Fe in Im$\bar{3}$m, cubic, cleavage fracture along a (110) sheet of H_i defects, H coverage 4.55 atoms nm⁻² or 1 per 4 primitive 1×1 cells, no net cell charge, cleavage through a 1.97 Å interlayer gap; r²SCAN+rVV10 on rescaled PBEsol geometries (remark: not checked against measurements); change in the work of rigid separation from the pure host value, per hydrogen atom -0.61 eV; ideal cleavage strength (rigid separation, estimated at the opening where the PBEsol stress peaks) 34.8 GPa; relative change in maximum cleavage stress compared with the pristine crystal, estimated at the PBEsol peak-stress separation -0.5 %